Calculated properties

SrNiHf2O6 (space group I4/mmm) by r2SCAN+U → calculated band gap 1.54 eV
Cd₄BeO₅ (space group P1, No. 1) by DFT (r2SCAN) → calculated band gap 0.68 eV